First-principles data

When the (0001) face of α-quartz SiO$_{2}$ with 9.7 geminal silanols per nm², after 9.7 OH per nm² were substituted by Cl (cell area 1.44 nm²) is calculated with r2SCAN+rVV10 (remark: a rebuilt layer, which a real surface needn't reach), the mean Bader charge before the modification (lifted surface Si bonded to 2 Cl of the added atoms) is 3.35 e, the mean Bader charge after the modification (lifted surface Si bonded to 2 Cl of the added atoms) is 3.22 e, the mean length of the intact back bonds to O before the modification (lifted surface Si bonded to 2 Cl of the added atoms) is 1.614 Å and the mean length of the intact back bonds to O after the modification (lifted surface Si bonded to 2 Cl of the added atoms) is 1.610 Å.
When a Si dangling bond (backed by three N) with P in place of the Si near the interface of Si3N4 on the polar faces of Al0.25Ga0.75N (5.1 Å into the amorphous Si3N4 from interface 2, the N face, (000-1), of Al0.25Ga0.75N against Si3N4) is calculated with HSE06 (remark: one site in one model; not checked against measurements), the passivation reaction energy (negative if exothermic) exchanging atoms with black P and Si (Fermi level at mid-gap of Al0.25Ga0.75N) is -0.22 eV.
We ran r2SCAN ΔSCF on r2SCAN+rVV10 geometries on an O atom (in C4H10AlO; bonded to C and Al) of the adsorbed product of the step Ge-H* + AlMe2(OiPr) → Ge-AlMe(OiPr)* + CH4 on Ge(100)-(2×1), with one H on each dimer atom (coverage 0.78 per nm²) (remark: not checked against measurements; the product may have lower forms) and found that its core-level O 1s binding-energy shift (relative to O bonded to C and Al in gaseous AlMe2(OiPr)) is -1.01 eV, its initial-state part of the O 1s shift (relative to O bonded to C and Al in gaseous AlMe2(OiPr)) is 0.53 eV and its final-state (screening) part of the O 1s shift (relative to O bonded to C and Al in gaseous AlMe2(OiPr)) is -1.54 eV.
When an ordered monolayer of the amine C8H19N (R-NH2 → RNH2*, R = octyl) on bare MgO(100) is calculated with BEEF-vdW on rev-vdW-DF2 geometries (remark: not checked against measurements; a small difference, which magnifies errors), the reaction energy per added molecule (on going from 3.25 to 3.79 per nm², negative if favourable) is -0.7 eV and the reaction energy per added molecule (on going from 3.79 to 4.55 per nm², negative if favourable) is -0.9 eV.
We ran r2SCAN+rVV10 on a bilayer of H-WSeTe (Te-W-Se from the bottom) on H-WSeTe (Se-W-Te from the bottom) in AbA CbC stacking (sites labeled bottom to top, uppercase for anions and lowercase for cations) (remark: not checked against measurements) and found that its valence band maximum relative to the vacuum above (at K) is -5.525 eV, its share of the valence band maximum on layer 1 from the bottom is 50 %, its share of the valence band maximum on layer 2 from the bottom is 50 %, its conduction band minimum relative to the vacuum above (at 0.58 of the way from Γ to K) is -4.054 eV, its share of the conduction band minimum on layer 1 from the bottom is 50 % and its share of the conduction band minimum on layer 2 from the bottom is 50 %.
We ran LAK on r2SCAN geometries on an O atom (bonded to 2 In and 1 Ga; 3.56 Å from the defect) at an O vacancy holding one H (charge +1; as H on metal; the missing O was bonded to 3 In and 1 Ga; nearest metals In at 2.2 Å, In at 2.2 Å, In at 2.2 Å, Ga at 2.3 Å and Ga at 4.0 Å) in a-InGaO (In:Ga = 2:1) (remark: such values missed their lab check; a learned potential made the glass) and found that its quadrupole coupling C_Q of ¹⁷O is 4.69 MHz.
When Sc on Hf's site next to Y on Zr's site in HfZrO4 (Pc) (polar orthorhombic phase, Hf and Zr in alternate (001) planes, charge 0, atom: Y with 7 O at 2.19 to 2.36 Å, part of the defect) is calculated with r2SCAN, the Bader charge of Y (ground state) is 2.24 e.
When the Ge$_{\mathrm{Ga}}$–N$_{\mathrm{i}}$ center in GaN (energetically preferred configuration in each charge state) is calculated with HSE06 (remark: not checked against measurements), the transition level above valence band (+1/0) is 1.80 eV, the pressure coefficient of the transition level's height above the valence band (+1/0) is -3 meV/GPa and the pressure coefficient of the transition level's depth below the conduction band (+1/0) is 41 meV/GPa.